DFT results

We ran HSE06 hybrid DFT on A15 Ti3Ir (Pm-3n) (+2.25% uniaxial strain along [110]) and found that its calculated band gap is 0.00 eV. Measurements on unstrained Ti3Ir (A15, Pm-3n) find a band gap of 0 eV (a metal, no gap).